Computed values

At the HSE06 on r2SCAN geometries level, a Ga atom (bonded to 4 O; 2.52 Å from the defect) at interstitial H (charge +1; as a hydroxyl; nearest metals Ga at 2.5 Å, In at 2.6 Å, Ga at 2.6 Å, In at 2.6 Å and Ga at 2.7 Å) in amorphous In-Ga-O with In:Ga = 1:5 (remark: such values missed their lab check; a learned potential made the glass) shows a ⁷¹Ga quadrupole coupling constant (C_Q) of 23.0 MHz.
At the r2SCAN level, a Ga atom (bonded to 5 O; 3.65 Å from the defect) at an O vacancy holding one H (charge -1; as H on metal; the missing O was bonded to 1 In and 2 Ga; nearest metals Ga at 1.9 Å, In at 2.0 Å, Ga at 2.5 Å, Zn at 2.7 Å and In at 3.1 Å) in amorphous oxide with a metal composition of In:Ga:Zn = 1:2:1 (remark: such values missed their lab check; a learned potential made the glass; metals trap two of the electrons, and in HSE06 such forms are almost never as stable as charge +1; includes a lasting rearrangement of the glass) shows a ⁷¹Ga quadrupole coupling constant (C_Q) of -9.1 MHz and an electric field gradient asymmetry parameter of 0.32.
At the HSE06 on r2SCAN geometries level, a Ga atom (neighbours O at 1.84, 1.88 and 1.90 Å; H at 1.54 Å; nearest metal In at 3.02 Å; 1.54 Å from the defect) at an O vacancy with one H 3.7 Å away (charge -1; as H on metal; the missing O was bonded to 1 In and 2 Ga; the metals nearest to the vacant site are In at 1.5 Å, In at 2.0 Å, In at 2.4 Å, In at 3.3 Å and Ga at 3.3 Å) in amorphous In-Ga-O with In:Ga = 1:1 (remark: such values missed their lab check; a learned potential made the glass; it may ionize in a larger cell; metals trap two of the electrons, and in HSE06 such forms are almost never as stable as charge +1) shows a ⁷¹Ga quadrupole coupling constant (C_Q) of -32.7 MHz and an electric field gradient asymmetry parameter of 0.10.
At the LAK on r2SCAN geometries level, a Ga atom (bonded to 4 O; 3.73 Å from the defect) at an O vacancy holding one H (charge -1; as H on metal; the missing O was bonded to 3 Ga; nearest metals Ga at 1.2 Å, Ga at 1.8 Å, Ga at 2.8 Å, Ga at 2.9 Å and Zn at 3.5 Å) in amorphous Ga-Zn-O with Ga:Zn = 2:1 (remark: such values missed their lab check; a learned potential made the glass; metals trap two of the electrons; the sign means little, as η is near 1) shows a ⁷¹Ga quadrupole coupling constant (C_Q) of 11.3 MHz.
According to LAK on r2SCAN geometries, a Ga atom (bonded to 5 O at 1.84 to 2.03 Å) in amorphous Ga2O3 (defect-free, quenched sample 6) (remark: such values missed their lab check; a learned potential made the glass; the sign means little, as η is near 1) has a ⁷¹Ga quadrupole coupling constant (C_Q) of -25.5 MHz.
At the LAK on r2SCAN geometries level, a Ga atom (bonded to 4 O at 1.82 to 1.92 Å) (the lower in coupling of 2 such) in amorphous Ga-Zn-O with Ga:Zn = 1:2 (quenched sample no. 6, free of defects) (remark: such values missed their lab check; a learned potential made the glass) shows a ⁷¹Ga quadrupole coupling constant (C_Q) of -14.2 MHz.
According to HSE06 on r2SCAN geometries, a Ga atom (bonded to 4 O; 3.05 Å from the defect) at an O vacancy holding two H (charge 0; as two H on metals; the missing O was bonded to 2 Ga; nearest metals Ga at 1.7 Å, Ga at 1.9 Å, Ga at 2.6 Å, In at 3.4 Å and In at 3.5 Å) in amorphous In-Ga-O with In:Ga = 1:2 (remark: such values missed their lab check; a learned potential made the glass; includes a lasting rearrangement of the glass) has a ⁷¹Ga quadrupole coupling constant (C_Q) of 11.7 MHz.
At the r2SCAN with semicore states level, a Ga atom (bonded to 4 O at 1.80 to 1.90 Å) (the higher in coupling of 2 such) in amorphous Ga-Zn-O with Ga:Zn = 1:1 (quenched sample no. 4, free of defects) (remark: such values missed their lab check; a learned potential made the glass; the sign means little, as η is near 1) shows a ⁷¹Ga quadrupole coupling constant (C_Q) of 15.0 MHz.
According to LAK on r2SCAN geometries, a Ga atom (bonded to 5 O at 1.88 to 1.99 Å) in amorphous In-Ga-Zn oxide (In:Ga:Zn = 1:4:1) (defect-free, quenched sample 8) (remark: such values missed their lab check; a learned potential made the glass) has a ⁷¹Ga quadrupole coupling constant (C_Q) of 13.3 MHz.
According to LAK on r2SCAN geometries, a Ga atom (bonded to 4 O at 1.80 to 1.89 Å) (the higher in coupling of 2 such) in amorphous Ga-Zn-O with Ga:Zn = 1:5 (quenched sample no. 3, free of defects) (remark: such values missed their lab check; a learned potential made the glass) has a ⁷¹Ga quadrupole coupling constant (C_Q) of 10.9 MHz.
At the r2SCAN with semicore states level, a Ga atom (bonded to 5 O at 1.83 to 2.06 Å) in amorphous oxide with a metal composition of In:Ga:Zn = 2:3:1 (quenched sample no. 6, free of defects) (remark: such values missed their lab check; a learned potential made the glass) shows a ⁷¹Ga quadrupole coupling constant (C_Q) of -7.1 MHz.
According to LAK on r2SCAN geometries, a Ga atom (bonded to 4 O; 2.25 Å from the defect) at interstitial H (charge -1; as a hydroxyl; nearest metals Ga at 2.3 Å, In at 2.6 Å, In at 2.8 Å, In at 2.8 Å and Ga at 3.0 Å) in amorphous oxide with a metal composition of In:Ga:Zn = 3:1:2 (remark: such values missed their lab check; a learned potential made the glass; it may ionize in a larger cell; metals trap two of the electrons, and in HSE06 such forms are almost never as stable as charge +1) has a ⁷¹Ga quadrupole coupling constant (C_Q) of -16.4 MHz.
According to HSE06 on r2SCAN geometries, a Ga atom (bonded to 4 O; 2.52 Å from the defect) at interstitial H (charge +1; as a hydroxyl; nearest metals Ga at 2.4 Å, Ga at 2.5 Å, Zn at 2.6 Å, Zn at 2.7 Å and Ga at 2.9 Å) in amorphous oxide with a metal composition of In:Ga:Zn = 1:3:6 (remark: such values missed their lab check; a learned potential made the glass) has a ⁷¹Ga quadrupole coupling constant (C_Q) of 18.6 MHz.
At the LAK on r2SCAN geometries level, a Ga atom (bonded to 4 O at 1.82 to 1.89 Å) (the lower in coupling of 2 such) in amorphous Ga-Zn-O with Ga:Zn = 5:1 (quenched sample no. 7, free of defects) (remark: such values missed their lab check; a learned potential made the glass) shows a ⁷¹Ga quadrupole coupling constant (C_Q) of 7.8 MHz.
According to LAK on r2SCAN geometries, a Ga atom (bonded to 5 O at 1.91 to 2.09 Å) in amorphous oxide with a metal composition of In:Ga:Zn = 4:1:1 (quenched sample no. 5, free of defects) (remark: such values missed their lab check; a learned potential made the glass) has a ⁷¹Ga quadrupole coupling constant (C_Q) of -13.3 MHz.
According to HSE06 on r2SCAN geometries, a Ga atom (with a share of the trapped electrons; neighbours O at 1.90, 1.92 and 1.98 Å; nearest metal In at 2.69 Å; 2.34 Å from the defect) at interstitial H (charge -1; as a hydroxyl; nearest metals Ga at 2.3 Å, In at 2.5 Å, Ga at 2.5 Å, In at 2.6 Å and In at 2.9 Å) in amorphous In-Ga-Zn oxide (In:Ga:Zn = 3:2:1) (remark: such values missed their lab check; a learned potential made the glass; metals trap two of the electrons, and in HSE06 such forms are almost never as stable as charge +1; includes a lasting rearrangement of the glass; the sign means little, as η is near 1) has a ⁷¹Ga quadrupole coupling constant (C_Q) of 23.9 MHz and an electric field gradient asymmetry parameter of 0.92.
According to r2SCAN, a Ga atom (bonded to 4 O; to 5 O without the defect; 4.00 Å from the defect) at an O vacancy (charge 0; the missing O was bonded to 2 In and 1 Ga; nearest metals In at 1.7 Å, In at 1.9 Å, Ga at 2.0 Å, In at 3.6 Å and In at 3.8 Å) in amorphous In-Ga-O with In:Ga = 2:1 (remark: such values missed their lab check; a learned potential made the glass) has a ⁷¹Ga quadrupole coupling constant (C_Q) of 22.4 MHz and an electric field gradient asymmetry parameter of 0.14.
At the r2SCAN level, a Ga atom (bonded to 5 O; 3.16 Å from the defect) at an O vacancy with one H 3.4 Å away (charge -1; as H on metal; the missing O was bonded to 2 Ga and 2 Zn; the metals nearest to the vacant site are Zn at 1.3 Å, Zn at 1.6 Å, Ga at 2.3 Å, In at 2.8 Å and Ga at 3.2 Å) in a-InGaZnO4 (cooling rate 3 K/ps) (remark: such values missed their lab check; a learned potential made the glass; it may ionize in a larger cell; metals trap two of the electrons, and in HSE06 such forms are almost never as stable as charge +1) shows a ⁷¹Ga quadrupole coupling constant (C_Q) of -10.0 MHz and an electric field gradient asymmetry parameter of 0.16.
At the LAK on r2SCAN geometries level, a Ga atom (with a share of the trapped electrons; neighbours O at 1.86, 1.92 and 2.02 Å; nearest metal In at 2.68 Å; 2.37 Å from the defect) at interstitial H (charge -1; as a hydroxyl; nearest metals Ga at 2.3 Å, Ga at 2.4 Å, In at 2.8 Å, In at 3.0 Å and In at 3.1 Å) in amorphous In-Ga-O with In:Ga = 3:1 (remark: such values missed their lab check; a learned potential made the glass; it may ionize in a larger cell; metals trap two of the electrons, and in HSE06 such forms are almost never as stable as charge +1) shows a ⁷¹Ga quadrupole coupling constant (C_Q) of -18.4 MHz and an electric field gradient asymmetry parameter of 0.52.
According to r2SCAN with semicore states, a Ga atom (bonded to 4 O at 1.86 to 1.92 Å) in amorphous In-Ga-Zn oxide (In:Ga:Zn = 2:1:1) (defect-free, quenched sample 8) (remark: such values missed their lab check; a learned potential made the glass) has a ⁷¹Ga quadrupole coupling constant (C_Q) of 16.1 MHz.